DFT results

When tetragonal CaRu2Ge2 (I4/mmm) is calculated with r2SCAN meta-GGA, the mean Bader charge (Ca) is 1.44 e, the mean Bader charge (Ru) is -0.57 e and the mean Bader charge (Ge) is -0.15 e. When CaZrGeO5 (P-1) is calculated with r2SCAN meta-GGA, the elastic constant (C45) is 9.7 GPa, the elastic constant (C46) is 5.8 GPa and the elastic constant (C56) is 10.8 GPa. We ran r2SCAN meta-GGA on hexagonal LaAuSn (P63/mmc) and found that its volume is 26.9 Å³/atom. We ran r2SCAN+rVV10 on rhombohedral CuGaTeSe (R3m) and found that its states at Fermi level with spin-orbit coupling is 0.18 per eV per atom. We ran r2SCAN+rVV10 shifted to the HSE06 gap on AgNpBr5 (C2/c) and found that its computed onset above band gap is 0.09 eV, its onset of direct absorption at 10 per μm is 2.60 eV, its direct absorption at 589 nm is 0.00 per μm and its efficiency of an ideal solar cell 0.5 μm thick by direct absorption is 12.6 %. We ran r2SCAN meta-GGA on tetragonal CaZrIr (P4/nmm) and found that its interband ε2 (3 eV) is 8.0 and its interband ε2 (5 eV) is 10. We ran HSE06 hybrid DFT on tetragonal MgGa2S4 (I-4) and found that its computed band gap is 3.91 eV. We ran r2SCAN meta-GGA on monoclinic Ag2US3 (C2/m) and found that its electrons per atom (filled shells, Ag 4d) is 9.8, its band centre from the valence band top (filled shells, Ag 4d) is -4.16 eV, its electrons per atom (filled shells, U 6d) is 2.3, its electrons per atom (filled shells, U 5f) is 2.9, its band centre from the valence band top (filled shells, U 5f) is -0.99 eV and its electrons per atom (filled shells, S 3p) is 4.6.